Sr3Y4O9 (R3)
functional: optB88-vdW
electron effective mass: 0.44 m_0

PbHg2ZnTe4 (R3m)
functional: WC
electron effective mass: 0.12 m_0

Al2SeSCl2 (Pm), uniaxial strain ∥ [010]: +1.2%
functional: r2SCAN+D4
remark: doubtful
electron effective mass: 0.41 m_0

AlB2N3 (C2/m), at 1.5 GPa
functional: vdW-DF
electron effective mass: 0.68 m_0

wurtzite zinc(II) selenide, uniaxial strain ∥ [1-100]: -1.5%
functional: DFT-HSE06
electron effective mass: 0.13 m_0
expt.: unstrained ZnSe (F-43m): electron mass 0.16 m_e (zone-centre band edge, estimated for 0 K)

Mo4SSe3Te4 (Cm)
functional: r2SCAN+rVV10
electron effective mass: 0.63 m_0

SnSc2Se4 (R-3m)
functional: r2SCAN+rVV10
electron effective mass: 1.03 m_0

C10H20MgO12 (P-1), at 1 GPa
functional: optB88-vdW
electron effective mass: 2.02 m_0

Li7TaO6 (R3), ε_biax = +1% in the (10-10) plane, all other strains zero
functional: DFT (LDA)
remark: doubtful: the differences between the cells may be largely numerical noise or rounding
electron effective mass: 2.20 m_0

PbZn3S2Se2 (Pmm2)
functional: DFT (LDA)
electron effective mass: 0.39 m_0

CdMg3S2Te2 (R3m)
functional: DFT-PBEsol
electron effective mass: 0.16 m_0

Pb2Zn2SeTe3 (P-4m2)
functional: DFT-r2SCAN
remark: doubtful: the gap is so narrow that the bands may be inverted
electron effective mass: 0.88 m_0

H8N2ClF (F-43m), at 7.5 GPa
functional: DFT-HSE06
electron effective mass: 0.43 m_0

HfZr3SiO10 (R3m)
functional: DFT-PBEsol
electron effective mass: 1.66 m_0

CdZrSi2O7 (C2)
functional: vdW-DF
electron effective mass: 0.61 m_0

Ca3Sc2O6 (I4/mmm), cell parameters taken from Ca3Al2O6
functional: DFT-r2SCAN
remark: doubtful
electron effective mass: 1.20 m_0

GeH3Cl (germyl chloride) (Cmc21)
functional: revTPSS
electron effective mass: 0.62 m_0

h-BN (P63/mmc), -4.5% biaxial strain in the (0001) plane
functional: r2SCAN+rVV10
electron effective mass: 0.54 m_0

CaAl2Te4 (I422)
functional: DFT-r2SCAN
electron effective mass: 0.30 m_0

CaAl2SiO6 (Cc)
functional: DFT-PBEsol
electron effective mass: 0.42 m_0

Ga3N2P (R32), cell parameters taken from Ga3N2As
functional: DFT-r2SCAN
electron effective mass: 0.26 m_0

Mg2YSbO6 (R3)
functional: DFT-PBEsol
electron effective mass: 0.43 m_0

Mg2AsBiO6 (R3), cell parameters taken from Mg2ScBiO6
functional: MS0
electron effective mass: 0.71 m_0

Cs3SbF6 (R3)
functional: MS-PBEl
remark: doubtful
electron effective mass: 1.47 m_0